DFT results

Calculations on N substituting for C in H3Sn2PCO3Cl2 (space group P-1) (1 in 4) with vdW-DF (remark: doubtful: it includes the strain energy of another functional's geometry) yield a substitution energy of 1.0 eV.

With r²SCAN, we obtain for Cd substituting for Ga (10-fold site) in ScPdGa₄ (space group No. 11) (1 in 16) a substitution energy of 0.5 eV.